First-principles data

compound  space group  functional  result
Cl3LiTi  R3c  r2SCAN+U+rVV10  maximum spin polarization of the current over all directions 0.0 %; maximum altermagnetic spin splitting 0.00 eV; mean altermagnetic band splitting 0.000 eV; E(lowest non-altermagnetic order) − E(lowest altermagnetic order) -11.0 meV per magnetic atom
MnCrCl4  P21212  r2SCAN+U  maximum spin polarization of the current over all directions 0.0 %; maximum altermagnetic spin splitting 0.00 eV; mean altermagnetic band splitting 0.000 eV; E(lowest non-altermagnetic order) − E(lowest altermagnetic order) -6.9 meV per magnetic atom
CrS3V  P6_322  r²SCAN  maximum spin polarization of the current over all directions 0.0 %; maximum altermagnetic spin splitting 0.00 eV; mean altermagnetic band splitting 0.000 eV; E(lowest non-altermagnetic order) − E(lowest altermagnetic order) -51.3 meV per magnetic atom
F5Mn2Na  P-42m  r²SCAN  maximum spin polarization of the current over all directions 0.0 %; maximum altermagnetic spin splitting 0.00 eV; mean altermagnetic band splitting 0.000 eV; E(lowest non-altermagnetic order) − E(lowest altermagnetic order) -0.3 meV per magnetic atom
IrMgO6Sr2  Fm-3m  r²SCAN  maximum spin polarization of the current over all directions 0.0 %; maximum altermagnetic spin splitting 0.00 eV; mean altermagnetic band splitting 0.000 eV
FeO4Sb  P2/c  r2SCAN+U  maximum spin polarization of the current over all directions 0.0 %; maximum altermagnetic spin splitting 0.00 eV; mean altermagnetic band splitting 0.000 eV
TiFeGe  Pnma  r²SCAN  maximum spin polarization of the current over all directions 0.0 %; maximum altermagnetic spin splitting 0.00 eV; mean altermagnetic band splitting 0.000 eV; E(lowest non-altermagnetic order) − E(lowest altermagnetic order) -44.0 meV per magnetic atom
LiCuFeF6  P42nm  r²SCAN  maximum spin polarization of the current over all directions 0.0 %; maximum altermagnetic spin splitting 0.00 eV; mean altermagnetic band splitting 0.000 eV; E(lowest non-altermagnetic order) − E(lowest altermagnetic order) -10.5 meV per magnetic atom
CsO2V  Pnma  r2SCAN+U  maximum spin polarization of the current over all directions 0.0 %; maximum altermagnetic spin splitting 0.00 eV; mean altermagnetic band splitting 0.000 eV; E(lowest non-altermagnetic order) − E(lowest altermagnetic order) -39.8 meV per magnetic atom
FeO  P42/mmc  r²SCAN  maximum spin polarization of the current over all directions 69 %; maximum altermagnetic spin splitting 1.50 eV; mean altermagnetic band splitting 0.507 eV; E(lowest non-altermagnetic order) − E(lowest altermagnetic order) 45.0 meV per magnetic atom
Ni2SiO4  Fd-3m  r2SCAN+U  maximum spin polarization of the current over all directions 0.0 %; maximum altermagnetic spin splitting 0.00 eV; mean altermagnetic band splitting 0.000 eV; E(lowest non-altermagnetic order) − E(lowest altermagnetic order) -10.6 meV per magnetic atom
ClFeHO  Cmc2_1  r²SCAN  maximum spin polarization of the current over all directions 0.0 %; maximum altermagnetic spin splitting 0.00 eV; mean altermagnetic band splitting 0.000 eV; E(lowest non-altermagnetic order) − E(lowest altermagnetic order) -0.5 meV per magnetic atom
CoMnN3P  P2_1  r2SCAN+rVV10  maximum spin polarization of the current over all directions 0.0 %; maximum altermagnetic spin splitting 0.00 eV; mean altermagnetic band splitting 0.000 eV; E(lowest non-altermagnetic order) − E(lowest altermagnetic order) -61.4 meV per magnetic atom
ζ-Mn2N  Pbcn  r²SCAN  maximum spin polarization of the current over all directions 0.0 %; maximum altermagnetic spin splitting 0.00 eV; mean altermagnetic band splitting 0.000 eV; E(lowest non-altermagnetic order) − E(lowest altermagnetic order) -16.6 meV per magnetic atom
KMn2N5Ta2  Cmc2_1  r2SCAN+rVV10  maximum spin polarization of the current over all directions 0.0 %; maximum altermagnetic spin splitting 0.00 eV; mean altermagnetic band splitting 0.000 eV; E(lowest non-altermagnetic order) − E(lowest altermagnetic order) -7.1 meV per magnetic atom
Cu2F2O  Fddd  r²SCAN  maximum spin polarization of the current over all directions 0.0 %; maximum altermagnetic spin splitting 0.00 eV; mean altermagnetic band splitting 0.000 eV; E(lowest non-altermagnetic order) − E(lowest altermagnetic order) -7.6 meV per magnetic atom
Na2WCl6  P21/c  r2SCAN+rVV10  maximum spin polarization of the current over all directions 0.0 %; maximum altermagnetic spin splitting 0.00 eV; mean altermagnetic band splitting 0.000 eV; E(lowest non-altermagnetic order) − E(lowest altermagnetic order) -4.1 meV per magnetic atom
FI6Li4V  Cm  r2SCAN+U+rVV10  maximum spin polarization of the current over all directions 0.0 %; maximum altermagnetic spin splitting 0.00 eV; mean altermagnetic band splitting 0.000 eV
AsMn2TeTl  P4mm  r²SCAN  maximum spin polarization of the current over all directions 0.0 %; maximum altermagnetic spin splitting 0.00 eV; mean altermagnetic band splitting 0.000 eV; E(lowest non-altermagnetic order) − E(lowest altermagnetic order) -2.4 meV per magnetic atom
Ag2Cl8Mn3  R-3m  r2SCAN+U  maximum spin polarization of the current over all directions 0.0 %; maximum altermagnetic spin splitting 0.00 eV; mean altermagnetic band splitting 0.000 eV
Mn2FeCl6  C2/m  r2SCAN+U+rVV10  maximum spin polarization of the current over all directions 0.0 %; maximum altermagnetic spin splitting 0.00 eV; mean altermagnetic band splitting 0.000 eV
F3Pd  R-3c  r²SCAN  maximum spin polarization of the current over all directions 0.0 %; maximum altermagnetic spin splitting 0.00 eV; mean altermagnetic band splitting 0.000 eV; E(lowest non-altermagnetic order) − E(lowest altermagnetic order) -104.3 meV per magnetic atom
CsI7Nb2  Fdd2  r2SCAN+rVV10  maximum spin polarization of the current over all directions 0.0 %; maximum altermagnetic spin splitting 0.00 eV; mean altermagnetic band splitting 0.000 eV; E(lowest non-altermagnetic order) − E(lowest altermagnetic order) -6.8 meV per magnetic atom
F4TiTl  C2/c  r2SCAN+rVV10  maximum spin polarization of the current over all directions 0.0 %; maximum altermagnetic spin splitting 0.00 eV; mean altermagnetic band splitting 0.000 eV; E(lowest non-altermagnetic order) − E(lowest altermagnetic order) -2.6 meV per magnetic atom